| Compound | Symmetry | Functional | ΔHf [eV atom⁻¹] |
|---|---|---|---|
| orthorhombic BaPbZr₂O₆ | Amm2 | DFT-PBEsol | -2.97 |